Calculated properties

HSE06 gives tetragonal Br₆Cs₂DyLi [P4/mmm] (remark: doubtful: the run may have ended in a false, metastable or unconverged electronic or spin state) a largest spin moment on one atom of 4.899 μB.

HISS gives the (11-20) surface of CaMg5As4 [P-3m1] (8.6 Å film) an electron affinity of 3.1 eV.